optB86b-vdW gives a neutral missing indium atom (site 1 of 2) in ordered In<sub>0.75</sub>Ga<sub>0.25</sub>Sb in P-4m2 (32-atom cell, from the pure elements) (remark: doubtful: it includes the strain energy of another functional's geometry) a defect formation enthalpy ΔH<sub>f</sub> of 1.61 eV.
PBEsol predicts that neutral antisite silicon on the carbon sublattice (site 2 of 8) in TaSi<sub>7</sub>C<sub>8</sub> in Cm (32-atom cell, from the pure elements) has a defect formation enthalpy ΔH<sub>f</sub> of 3.62 eV.
SevenNet-0 (machine-learned potential) predicts that a neutral missing calcium atom in CaFe<sub>2</sub>SiP in I4mm (25-atom cell, from the pure elements) has a defect formation enthalpy ΔH<sub>f</sub> of 2.95 eV.
N12 predicts that a neutral missing manganese atom in Tl<sub>2</sub>MnSnTe<sub>4</sub> in I-42m (32-atom cell, from the pure elements) (remark: not the ground state; doubtful: it includes the strain energy of another functional's geometry) has a defect formation enthalpy ΔH<sub>f</sub> of 0.52 eV.
PBEsol predicts that neutral antisite iridium on the gallium sublattice in Hf<sub>5</sub>IrGa<sub>2</sub> in Fmmm (32-atom cell, from the pure elements) has a defect formation enthalpy ΔH<sub>f</sub> of -0.63 eV.
PET-OMat-S (machine-learned potential) gives a neutral Ge-on-C antisite (site 2 of 2) in Ge3Si2C3 in Fmm2 (40-atom cell, from the pure elements) a defect formation enthalpy ΔH<sub>f</sub> of 0.34 eV.
PET-OMAD-S (machine-learned potential) predicts that a neutral missing zirconium atom (site 4 of 4) in ScZr<sub>4</sub>Ni<sub>5</sub>Sn<sub>5</sub> in R3m (45-atom cell, from the pure elements) has a defect formation enthalpy ΔH<sub>f</sub> of 4.46 eV.
r2SCAN gives a neutral missing germanium atom (site 7 of 11) in ordered Sn<sub>0.0625</sub>Ge<sub>0.6875</sub>Si<sub>0.25</sub> in P1 (32-atom cell, from the pure elements) a defect formation enthalpy ΔH<sub>f</sub> of 2.82 eV.
BEEF-vdW gives neutral hydrogen at an interstitial site in Ca<sub>3</sub>Pd<sub>2</sub>Ag<sub>7</sub> in C2/m (36-atom cell, from the pure elements) (remark: doubtful: it includes the strain energy of another functional's geometry) a defect formation enthalpy ΔH<sub>f</sub> of 0.29 eV.
r²SCAN+rVV10 predicts that a neutral missing potassium atom in KMgCl<sub>3</sub> in P4/mbm (40-atom cell, from the pure elements) has a defect formation enthalpy ΔH<sub>f</sub> of 5.98 eV.
PBEsol gives a neutral missing aluminum atom (site 3 of 3) in GaAlO<sub>3</sub> in Cm (30-atom cell, from the pure elements) a defect formation enthalpy ΔH<sub>f</sub> of 11.65 eV.
HSE06 predicts that a neutral Se_Te center (site 3 of 6) in monoclinic ordered MoS0.25Se0.25Te1.5 in Cm (24-atom host supercell, chemical potentials taken from the elemental phases) (remark: doubtful: it includes the strain energy of another functional's geometry) has a defect formation enthalpy ΔH<sub>f</sub> of -0.60 eV.
r2SCAN gives a neutral Mg vacancy (site 1 of 3) in Mg3Cd2Zn3O8 in P3m1 (48-atom cell, from the pure elements) a defect formation enthalpy ΔH<sub>f</sub> of 8.67 eV.
TPSS gives the neutral calcium self-interstitial in CaIn<sub>2</sub>SnO<sub>6</sub> in R3 (30-atom cell, from the pure elements) (remark: doubtful: it includes the strain energy of another functional's geometry) a defect formation enthalpy ΔH<sub>f</sub> of 0.49 eV.
r²SCAN+rVV10 gives a neutral missing hydrogen atom (site 4 of 4) in ZnN<sub>2</sub>H<sub>4</sub>Te in P2<sub>1</sub> (32-atom cell, from the pure elements) a defect formation enthalpy ΔH<sub>f</sub> of 1.72 eV.
PBEsol gives a neutral missing manganese atom in TaMnIrRh in I-4m2 (32-atom cell, from the pure elements) a defect formation enthalpy ΔH<sub>f</sub> of 1.78 eV.
r²SCAN+rVV10 predicts that a neutral missing platinum atom (site 2 of 2) in RuPt<sub>4</sub>NiGe<sub>4</sub> in Amm2 (30-atom cell, from the pure elements) has a defect formation enthalpy ΔH<sub>f</sub> of 1.29 eV.
r2SCAN predicts that neutral antisite iridium on the gold sublattice in ScIrAu<sub>2</sub> in P4/mmm (32-atom cell, from the pure elements) has a defect formation enthalpy ΔH<sub>f</sub> of -0.09 eV.
r²SCAN+rVV10 predicts that a neutral Cu vacancy in Sr3Au4Cu2 in C2/m (27-atom cell, from the pure elements) has a defect formation enthalpy ΔH<sub>f</sub> of 0.12 eV.
r2SCAN gives a neutral missing scandium atom (site 1 of 2) in Sc<sub>2</sub>GaAl<sub>3</sub>N<sub>6</sub> in P3m1 (48-atom cell, from the pure elements) a defect formation enthalpy ΔH<sub>f</sub> of 9.28 eV.
MS0 gives a neutral missing potassium atom in K<sub>2</sub>BaTa<sub>3</sub>O<sub>9</sub> in P-3m1 (30-atom cell, from the pure elements) (remark: doubtful: it includes the strain energy of another functional's geometry) a defect formation enthalpy ΔH<sub>f</sub> of 1.61 eV.
PET-OMat-S+D3(BJ) (machine-learned potential) gives the neutral copper self-interstitial in CuN<sub>3</sub>C<sub>3</sub>H<sub>4</sub>Cl in P-1 (24-atom cell, from the pure elements) a defect formation enthalpy ΔH<sub>f</sub> of 1.59 eV.
PET-OMat-S (machine-learned potential) predicts that a neutral missing bismuth atom in K<sub>2</sub>NaBi in P6<sub>3</sub>/mmc (32-atom cell, from the pure elements) has a defect formation enthalpy ΔH<sub>f</sub> of 2.19 eV.
SG4 predicts that a neutral missing bismuth atom in Au<sub>2</sub>Ag<sub>2</sub>SnBi in I4mm (30-atom cell, from the pure elements) (remark: doubtful: it includes the strain energy of another functional's geometry) has a defect formation enthalpy ΔH<sub>f</sub> of 1.71 eV.